Calculated properties

r²SCAN predicts that ordered In2S0.5Se0.5 (C2/m) (+1% equibiaxial strain in (001)) has a lowest ω_opt(Γ) (< 0 if imaginary) of 38.48 1/cm.
PBEsol predicts that LaPdGe2Si (I4mm) (+2% (100) biaxial strain, out-of-plane dimension fixed) has a DOS within ~0.2 eV of EF of 0.261 states/eV per atom and an average of the two in-plane principal stresses (tension taken as positive) of 4.107 GPa.
r²SCAN-L gives LaRh2NiB (P4/mmm) a volume per atom of 15.1 Å³/atom.
r²SCAN predicts that Ba2Au3Ga (Pmm2) has a volume per atom of 28.2 Å³/atom.